DFT results

Compound, Case, Theory, Remark, Result
bare Cu(111), "reaction C4H7O2* → C3H7* + CO2 at a full inhibitor layer of butanoic acid (bound by nPrCOOH → C4H7O2* + ½ H2; 6.1 per nm²), 1.48 nm² cell", transition-state theory on r²SCAN+rVV10, this method missed its lab check on layers' densities and losses; faster ways of decomposing weren't searched; with estimated vibrations, "log10 of the net rate per site in s⁻¹, ignoring competing reactions (150 °C) -19.6; log10 of the net rate per site in s⁻¹, ignoring competing reactions (250 °C) -13.3; log10 of the net rate per site in s⁻¹, ignoring competing reactions (350 °C) -9.1; log10 of the net rate per site in s⁻¹, ignoring competing reactions (450 °C) -6.0"
α-cristobalite SiO2(101) slab terminated with OCH3 at 4.9 groups/nm², "reaction Mo(CO)6 → Mo(CO)5* + CO, in-plane cell area 1.63 nm², pressure of the gas 10 Pa", transition-state theory on r²SCAN+rVV10, "this method missed its lab check on sticking probabilities; a lower, reacted state exists", "log10 of the net rate per site in s⁻¹, ignoring competing reactions (150 °C) -10.8; log10 of the net rate per site in s⁻¹, ignoring competing reactions (250 °C) -8.8; log10 of the net rate per site in s⁻¹, ignoring competing reactions (350 °C) -7.4; log10 of the net rate per site in s⁻¹, ignoring competing reactions (450 °C) -6.4"
"amorphous Si2N2O surface terminated with 1.7 NH2, 3.4 OH and 3.4 NH groups per nm²", "reaction O-[C3H9Si]* + Ru(EtCp)2 → O-Ru(EtCp)* + [C3H9Si]EtCp (Ru(EtCp)2 = bis(ethylcyclopentadienyl)ruthenium) at a full inhibitor layer of (dimethylamino)trimethylsilane (bound by SiMe3(NMe2) + H* → SiC3H9* + C2H7N; 2.5 per nm²), less one molecule per cell,, in-plane cell area 1.18 nm², pressure of the gas 10 Pa", transition-state theory on HSE06-D3(BJ)//r²SCAN+rVV10, "not checked against measurements; a higher saddle may lie on the way; from a constrained structure, not a true saddle; its edge-sharing tetrahedra may be unusually reactive; one patch of a glass that a learned potential made; the slab has a lower form; with estimated vibrations", "log10 of the net rate per site in s⁻¹, ignoring competing reactions (150 °C) -44.5; log10 of the net rate per site in s⁻¹, ignoring competing reactions (250 °C) -36.3; log10 of the net rate per site in s⁻¹, ignoring competing reactions (350 °C) -30.7"
Co(0001) (clean surface), "reaction Ru(EtCp)2 → C14H17Ru* + H* (by C-H scission; Ru(EtCp)2 = bis(ethylcyclopentadienyl)ruthenium) at a full inhibitor layer of trimethoxy(propyl)silane (bound by Si(nPr)(OMe)3 → SiC6H15O3* + ½ H2; 1.4 per nm²), in-plane cell area 1.47 nm², pressure of the gas 10 Pa", transition-state theory on rev-vdW-DF2//r²SCAN+rVV10, "not checked against measurements; an unconfirmed saddle; assumes that the H is carried off; the inhibitors move aside, over an unknown barrier; with estimated vibrations", "log10 of the net rate per site in s⁻¹, ignoring competing reactions (150 °C) -3.2; log10 of the net rate per site in s⁻¹, ignoring competing reactions (250 °C) -2.9; log10 of the net rate per site in s⁻¹, ignoring competing reactions (350 °C) -2.6"
Pt(111) (clean surface), "reaction Ru(acac)2(CO)2 → Ru(acac)(CO)2* + acac* (Ru(acac)2(CO)2 = bis(acetylacetonato)dicarbonylruthenium), in-plane cell area 1.67 nm², pressure of the gas 10 Pa", transition-state theory on rev-vdW-DF2//r²SCAN+rVV10, "this method missed its lab check on sticking probabilities; a higher saddle may lie on the way; its electronic state is in doubt; the adsorbed molecule has a nearly broken bond; the product can fall back, so it assumes a further step that takes 1 s; the saddle may be that of another motion; with estimated vibrations", "log10 of the net rate per site in s⁻¹, ignoring competing reactions (150 °C) 0.3; log10 of the net rate per site in s⁻¹, ignoring competing reactions (250 °C) 0.1; log10 of the net rate per site in s⁻¹, ignoring competing reactions (350 °C) -0.1; log10 of the net rate per site in s⁻¹, ignoring competing reactions (450 °C) -1.2"
"Ru(0001), with a quarter layer of O in hcp hollows (2×2)", "reaction Ru(EtCp)2 → C14H17Ru* + H* (by C-H scission, on the surface's metal atoms; Ru(EtCp)2 = bis(ethylcyclopentadienyl)ruthenium) at a full inhibitor layer of (dimethylamino)trimethylsilane (bound by SiMe3(NMe2) → SiC3H9* + C2H6N*; 1.1 per nm²), less one molecule per cell,, 1.76 nm² cell, gas at 10 Pa", transition-state theory on r²SCAN+rVV10, not checked against measurements; assumes that the H is carried off; with estimated vibrations, "log10 of the net rate per site in s⁻¹, ignoring competing reactions (150 °C) 4.2; log10 of the net rate per site in s⁻¹, ignoring competing reactions (250 °C) 4.1; log10 of the net rate per site in s⁻¹, ignoring competing reactions (350 °C) 4.1"
amorphous HfO2 with 6.7×10¹⁴ OH/cm², "reaction O-H* + Hf(OiPr)4 → O-Hf(OiPr)3* + iPrOH (Hf(OiPr)4 = tetraisopropoxohafnium) at a full inhibitor layer of (dimethylamino)trimethylsilane (bound by SiMe3(NMe2) + H* → SiC3H9* + C2H7N; 2.5 per nm²), in-plane cell area 1.19 nm², pressure of the gas 10 Pa", transition-state theory on r²SCAN+rVV10, "not checked against measurements; a surface atom is drawn up, over an unknown barrier; crowded by its periodic images; from a constrained structure, not a true saddle; one patch of a glass that a learned potential made; the top may be a constrained point on the way into the layer; with estimated vibrations", "log10 of the net rate per site in s⁻¹, ignoring competing reactions (150 °C) -7.8; log10 of the net rate per site in s⁻¹, ignoring competing reactions (250 °C) -7.1; log10 of the net rate per site in s⁻¹, ignoring competing reactions (350 °C) -6.7"
"clean NiSi(010) (Pnma setting, b the shortest axis)", "reaction MoCl5 → MoCl4* + Cl* at a full inhibitor layer of (dimethylamino)trimethylsilane (bound by SiMe3(NMe2) → SiC5H14N* + ½ H2; 0.9 per nm²), in-plane cell area 1.13 nm², pressure of the gas 10 Pa", transition-state theory on r²SCAN+rVV10, "not checked against measurements; an unconfirmed saddle; the product can fall back, so it assumes a further step that takes 1 s; the slab has a lower form; with estimated vibrations", "log10 of the net rate per site in s⁻¹, ignoring competing reactions (250 °C) -0.8; log10 of the net rate per site in s⁻¹, ignoring competing reactions (400 °C) -0.6; log10 of the net rate per site in s⁻¹, ignoring competing reactions (550 °C) -0.5"
clean (100) surface of TiN, "reaction [C6H5N]H* + MoO2(acac)2 → [C6H5N]MoO(OH)(acac)2* (MoO2(acac)2 = bis(acetylacetonato)dioxomolybdenum) at a full inhibitor layer of aniline (bound by aniline → C6H6N* + ½ H2; 4.5 per nm²), in-plane cell area 1.78 nm², pressure of the gas 10 Pa", transition-state theory on optB88-vdW//r²SCAN+rVV10, "not checked against measurements; from a constrained structure, not a true saddle; its electronic state is in doubt; the final products' energy is unknown; with estimated vibrations", "log10 of the net rate per site in s⁻¹, ignoring competing reactions (150 °C) -54.7; log10 of the net rate per site in s⁻¹, ignoring competing reactions (250 °C) -45.4; log10 of the net rate per site in s⁻¹, ignoring competing reactions (350 °C) -39.0"
Mo(110) (clean surface), "reaction MoF6 → MoF5* + F* at a full inhibitor layer of 3-hexyne (bound by hexyne → C6H9* + ½ H2; 3.3 per nm²), in-plane cell area 1.54 nm², pressure of the gas 10 Pa", transition-state theory on rev-vdW-DF2//r²SCAN+rVV10, "not checked against measurements; from a constrained structure, not a true saddle; the adsorbed precursor is ionized, so this holds only at about one per cell; the product can fall back, so it assumes a further step that takes 1 s; the rate leaves out the wait in a deeper state, so may be far too fast; the top may be a constrained point on the way into the layer; with estimated vibrations", "log10 of the net rate per site in s⁻¹, ignoring competing reactions (250 °C) 1.3; log10 of the net rate per site in s⁻¹, ignoring competing reactions (400 °C) -1.2; log10 of the net rate per site in s⁻¹, ignoring competing reactions (550 °C) -3.2"
bare W(110), "reaction HfI4 → HfI4* (between the inhibitors) at a full inhibitor layer of bis(dimethylamino)dimethylsilane (bound by SiMe2(NMe2)2 → SiC4H12N* + C2H6N*; 1.3 per nm²), 1.48 nm² cell, gas at 10 Pa", transition-state theory on optB88-vdW//r²SCAN+rVV10, "not checked against measurements; from a constrained structure, not a true saddle; the inhibitors move aside, over an unknown barrier; the top may be a constrained point on the way into the layer; with estimated vibrations", "log10 of the net rate per site in s⁻¹, ignoring competing reactions (250 °C) -10.1; log10 of the net rate per site in s⁻¹, ignoring competing reactions (350 °C) -8.7"
β-Si3N4(0001) with 6.0 OH and 6.0 NH per nm², "reaction O-H* + Ru(C6H6)(chd) → O-Ru(C6H6)(chd·H)* (Ru(C6H6)(chd) = (benzene)(1,3-cyclohexadiene)ruthenium), 1.50 nm² cell, gas at 10 Pa", transition-state theory on rev-vdW-DF2//r²SCAN+rVV10, "this method missed its lab check on sticking probabilities; a lower path may exist; the product can fall back, so it assumes a further step that takes 1 s; the saddle may be that of another motion; the slab has a lower form", "log10 of the net rate per site in s⁻¹, ignoring competing reactions (150 °C) -16.5; log10 of the net rate per site in s⁻¹, ignoring competing reactions (250 °C) -16.3; log10 of the net rate per site in s⁻¹, ignoring competing reactions (350 °C) -16.1; log10 of the net rate per site in s⁻¹, ignoring competing reactions (450 °C) -15.9"